According to r2SCAN meta-GGA, an O atom (bonded to 1 In, 1 Ga and 2 Zn at 1.86 to 2.32 Å) in amorphous phase of In-Ga-Zn-O with 2:1:3 cation stoichiometry (pristine, quenched model 2) (remark: such values missed their lab check; a learned potential made the glass; the sign means little, as η is near 1) has a ¹⁷O quadrupolar coupling constant C_Q of -2.19 MHz and an EFG tensor asymmetry of 0.91.

According to HSE06 on r²SCAN geometries, an O atom (bonded to 1 In, 1 Ga and 2 Zn; to 1 In, 1 Ga and 1 Zn without the defect; 3.53 Å from the defect) at interstitial H (charge -1; as a hydroxyl; nearest metals Zn at 2.5 Å, Ga at 2.8 Å, In at 2.9 Å, Zn at 3.0 Å and Ga at 3.1 Å) in amorphous InGaZnO$_{4}$ cooled from the melt at 270 K/ps (remark: such values missed their lab check; a learned potential made the glass; metals trap two of the electrons, and in HSE06 such forms are almost never as stable as charge +1; includes a lasting rearrangement of the glass) has a ¹⁷O quadrupolar coupling constant C_Q of 3.36 MHz.